{"compound": "γ-indium sesquiselenide", "space_group": "P6₁", "system": "(0001) surface", "method": "DFT (r2SCAN)", "remark": "may be polar", "specific surface energy [J/m^2]": 0.34}
{"compound": "Pr₂Rh₂Cu", "space_group": "C2/c", "system": "(010) surface", "method": "DFT (r2SCAN)", "specific surface energy [J/m^2]": 1.20}
{"compound": "Sc2AgHg", "space_group": "Fm-3m", "method": "r2SCAN+rVV10, with independent particles", "extinction coefficient k of the film at 365 nm": 1.67, "refractive index n of the film at 365 nm": 2.48}
{"compound": "Fe₁₂SiB₅", "space_group": "Immm", "method": "DFT (r2SCAN)", "total magnetic moment per atom [μ_B/atom]": 1.51}